When a shorted capacitor of wurtzite AlN (0001) between NbN(110) electrodes (8 cation planes thick, rock-salt NbN strained to fit the film, abrupt single-domain model, planes counted from the interface that the polarization points away from) is calculated with r2SCAN+rVV10 (remark: not checked against measurements), the average cation charge from Bader analysis in cation layer 7 is 2.40 e and the average cation charge from Bader analysis in cation layer 8 is 2.24 e.
When the Rh/o-HfO2/Rh stack in short circuit ((001)-oriented Pca2_1 film, (111)-oriented metal) (8 cation planes thick, fcc Rh strained to fit the film, abrupt single-domain model, polarization counted from cubic fluorite, planes counted from the interface that the polarization points away from) is calculated with r2SCAN+rVV10 (remark: not checked against measurements; the electrode is strained by up to 5.8%), the average cation charge from Bader analysis in cation layer 7 is 2.65 e and the average cation charge from Bader analysis in cation layer 8 is 2.44 e.
When a hexagonal wurtzite Al0.67Sc0.33N(0001) slab between the Nb-terminated (111) surfaces of two NbN electrodes shorted together (film thickness: 8 cation planes, alloy order: zigzag minority-cation chains, electrodes: rock-salt NbN strained to the film, interfaces: abrupt, single domain, plane order: tail to head of P) is calculated with r2SCAN+rVV10 (remark: not checked against measurements; the electrode is strained by up to 5.0%), the average cation charge from Bader analysis in cation layer 7 is 2.22 e and the average cation charge from Bader analysis in cation layer 8 is 1.67 e.
We ran r2SCAN+rVV10 on the Mo/o-Hf0.5Zr0.5O2/Mo stack in short circuit ((001)-oriented Pca2_1 film, (110)-oriented metal) (8 cation planes thick, ordered alloy, bcc Mo strained to fit the film, abrupt single-domain model, polarization counted from cubic fluorite, with 1/2 O added for each outermost cation at its top interface, polarized away from the top interface, planes counted from the interface that the polarization points away from) (remark: not checked against measurements) and found that its average cation charge from Bader analysis in cation layer 7 is 2.66 e and its average cation charge from Bader analysis in cation layer 8 is 2.26 e.
We ran r2SCAN+rVV10 on a shorted MIM capacitor with a wurtzite Al0.67Sc0.33N(0001) dielectric and Al(111) electrodes (8 cation planes thick, ordered alloy with zigzag chains of the rarer cation, fcc Al strained to fit the film, abrupt single-domain model, with 1/3 H added for each outermost cation at its top interface, polarized away from the top interface, planes counted from the interface that the polarization points away from) (remark: not checked against measurements; an electrode reconstructed) and found that its average cation charge from Bader analysis in cation layer 7 is 2.23 e and its average cation charge from Bader analysis in cation layer 8 is 2.05 e.
When a shorted MIM capacitor with a wurtzite Al0.67Sc0.33N(0001) dielectric and Nb(110) electrodes (8 cation planes thick, ordered alloy with zigzag chains of the rarer cation, bcc Nb strained to fit the film, abrupt single-domain model, planes counted from the interface that the polarization points away from) is calculated with r2SCAN+rVV10 (remark: not checked against measurements; the electrode is strained by up to 5.1%), the average cation charge from Bader analysis in cation layer 7 is 2.22 e and the average cation charge from Bader analysis in cation layer 8 is 1.79 e.
We ran r2SCAN+rVV10 on a short-circuited TaN(001)/HfO2(001)/TaN(001) heterostructure with HfO2 in the polar orthorhombic phase (Pca2_1) (monodomain film 8 cation layers thick, rock-salt TaN strained into registry with it, atomically sharp interfaces, cubic fluorite taken as zero polarization, layer count starting next to the electrode that P points away from) (remark: not checked against measurements; the electrode is strained by up to 6.4%; an electrode reconstructed) and found that its average cation charge from Bader analysis in cation layer 7 is 2.64 e and its average cation charge from Bader analysis in cation layer 8 is 2.51 e.
When a wurtzite AlN(0001) capacitor with shorted WSi2(110) electrodes (8 cation planes thick, tetragonal WSi2 strained to fit the film, abrupt single-domain model, planes counted from the interface that the polarization points away from) is calculated with r2SCAN+rVV10 (remark: not checked against measurements; an electrode reconstructed), the average cation charge from Bader analysis in cation layer 7 is 2.40 e and the average cation charge from Bader analysis in cation layer 8 is 2.27 e.